Computed values

r2SCAN+rVV10 predicts that AgCrP2Se6 (space group C2) has a mean Bader basin volume (Ag) of 19.0 Å³, a mean Bader basin volume (Cr) of 11.1 Å³, a mean Bader basin volume (P) of 14.8 Å³ and a mean Bader basin volume (Se) of 28.9 Å³.

DFT-r2SCAN predicts that Pd4PtAu (space group P4/mmm) has a mean Bader basin volume (Pd) of 14.8 Å³, a mean Bader basin volume (Pt) of 16.3 Å³ and a mean Bader basin volume (Au) of 17.0 Å³.

r2SCAN+rVV10 gives Sr3PdBi2 (space group Pnma) a mean Bader basin volume (Sr) of 22.1 Å³, a mean Bader basin volume (Pd) of 29.2 Å³ and a mean Bader basin volume (Bi) of 51.2 Å³.

r2SCAN+rVV10 predicts that La4BiAs3 (space group Pmmm) has a mean Bader basin volume (La) of 23.6 Å³, a mean Bader basin volume (Bi) of 43.1 Å³ and a mean Bader basin volume (As) of 37.2 Å³.